{"formula": "CuZrSiAs", "sg": "P4/nmm", "case": "neutral vacancy on the copper sublattice (V_Cu), 32-atom supercell, elemental reference states", "xc": "DFT-PBE", "remark": "doubtful: it includes the strain energy of another functional's geometry", "defect formation enthalpy ΔH_f [eV]": -0.13}
{"formula": "Li2AuCd", "sg": "Fm-3m", "case": "neutral Cd-on-Au antisite, 32-atom cell, from the pure elements", "xc": "DFT-PBEsol", "defect formation enthalpy ΔH_f [eV]": 0.78}
{"formula": "ordered Mg₀.₈Cd₀.₂S", "sg": "Cm", "case": "neutral interstitial lithium atom (Liᵢ), 30-atom supercell, elemental reference states", "xc": "DFT-PBE", "defect formation enthalpy ΔH_f [eV]": 0.63}
{"formula": "ordered WS₀.₅Se₁.₅", "sg": "P3m1", "case": "neutral vacancy on the selenium sublattice (V_Se) (site 1 of 3), 24-atom supercell, elemental reference states", "xc": "PBE+D3(BJ)", "defect formation enthalpy ΔH_f [eV]": 3.06}
{"formula": "CdZnGe2O6", "sg": "R3", "case": "neutral Cd interstitial, 40-atom cell, from the pure elements", "xc": "PET-OMat-S (machine-learned potential)", "defect formation enthalpy ΔH_f [eV]": 3.75}
{"formula": "Al₂GaInO₆", "sg": "R3", "case": "neutral interstitial oxygen (Oᵢ), 40-atom supercell, elemental reference states", "xc": "MACE-MPA-0 (machine-learned potential)", "defect formation enthalpy ΔH_f [eV]": 2.54}
{"formula": "NbTaAl₂O₈", "sg": "Pnc2", "case": "neutral vacancy on the aluminum sublattice (V_Al) (site 2 of 2), 48-atom supercell, elemental reference states", "xc": "DFT-PBE", "defect formation enthalpy ΔH_f [eV]": 11.47}
{"formula": "In₂Sc₂YN₅", "sg": "Cm", "case": "neutral vacancy on the scandium sublattice (V_Sc) (site 2 of 2), 30-atom supercell, elemental reference states", "xc": "DFT-PBE", "remark": "doubtful: it includes the strain energy of another functional's geometry", "defect formation enthalpy ΔH_f [eV]": 8.87}
{"formula": "NbP", "sg": "I4₁md", "case": "neutral interstitial hydrogen atom (Hᵢ), in the phosphorus-rich limit, using a cell of 36 atoms", "xc": "DFT-r2SCAN", "defect formation enthalpy ΔH_f [eV]": -0.26}
{"formula": "Al₂Ga₃As₂Sb₃", "sg": "Cm", "case": "neutral antisite antimony on the aluminum sublattice (Sb_Al) (next to 4 Sb), 30-atom supercell, elemental reference states", "xc": "DFT-PBE", "remark": "doubtful: it includes the strain energy of another functional's geometry", "defect formation enthalpy ΔH_f [eV]": 2.22}
{"formula": "ZrSnGe₂Si₂N₈", "sg": "Pm", "case": "neutral antisite silicon on the germanium sublattice (Si_Ge) (site 2 of 2), 28-atom supercell, elemental reference states", "xc": "PET-OMat-S (machine-learned potential)", "defect formation enthalpy ΔH_f [eV]": -2.22}
{"formula": "Ga₂S₂Te", "sg": "I4₁md", "case": "neutral interstitial gallium (Gaᵢ), 30-atom supercell, elemental reference states", "xc": "DFT-PBE", "defect formation enthalpy ΔH_f [eV]": 1.71}
{"formula": "Y2BiO2", "sg": "I4/mmm", "case": "neutral Y vacancy, 25-atom cell, from the pure elements", "xc": "r2SCAN+D3(BJ)-ATM", "remark": "doubtful: it includes the strain energy of another functional's geometry", "defect formation enthalpy ΔH_f [eV]": 7.94}
{"formula": "AlB₅N₃P₃", "sg": "Cm", "case": "neutral vacancy on the boron sublattice (V_B) (site 5 of 5), 36-atom supercell, elemental reference states", "xc": "SevenNet-l3i5+D3(BJ) (machine-learned potential)", "remark": "doubtful: it relaxed to a cell whose proportions differ from the given one's by over 8%", "defect formation enthalpy ΔH_f [eV]": 0.99}
{"formula": "Al₂B₃N₅", "sg": "C2", "case": "neutral vacancy on the nitrogen sublattice (V_N) (site 1 of 3), 30-atom supercell, elemental reference states", "xc": "DFT-PBEsol", "defect formation enthalpy ΔH_f [eV]": 5.27}
{"formula": "tetragonal WSi₂", "case": "neutral vacancy on the silicon sublattice (V_Si), in the tungsten-rich limit, using a cell of 27 atoms", "xc": "PET-OMat-S (machine-learned potential)", "defect formation enthalpy ΔH_f [eV]": 1.74}